Ca2MnWN4 (Pmn2_1), neutral N monovacancy (V_N) (site 2 of 3), 32-atom cell; PBEsol; net spin moment of the cell: 0.926 μB; largest spin moment on one atom: 3.548 μB